| Formula | Space group | Functional | Result |
|---|---|---|---|
| Rh4Pb5 | Fmmm, No. 69 | DFT (r2SCAN) | ΔE_f -0.14 eV/atom |
| LiMoGa2 | I4/mmm | DFT (r2SCAN) | volumetric mass density 7.03 g/cc; cohesive energy (E_coh) 3.29 eV/atom |
| AgCdInI6 | C2, No. 5 | DFT-PBE | mean atomic volume 83.8 Å3/atom |
| TiZn3Ga2 | P4/mmm, No. 123 | DFT (r2SCAN) | bulk modulus 107 GPa |